delta-AlLiO2 by r²SCAN0 → calculated band gap 9.81 eV
Mg2NCl (R3m, rhombohedral) by r²SCAN → calculated band gap 2.65 eV
SrV2O6 (C2/m) by HSE06 → calculated band gap 4.25 eV
BaMn2H2 (barium manganese hydride) (C2/m, monoclinic) by r²SCAN → calculated band gap 0.00 eV